Simulation summary

1. HfSi<sub>2</sub>S<sub>6</sub> in P-31m: HSE06+D3(BJ) (remark: doubtful: it includes the strain energy of another functional's geometry) mixing energy relative to SiS<sub>2</sub> and HfS<sub>2</sub> in the P-3m1 structure 100.2 meV/atom